Calculated properties

Q: What does RPBE//rev-vdW-DF2 give for ring-opening reaction of cyclo[CH(O)CHCHCHCH]* to adsorbed CHCHCHCHCHO over Rh(111) (remark: not checked against measurements)?
A: The reaction energy (each species adsorbed separately) is -0.30 eV.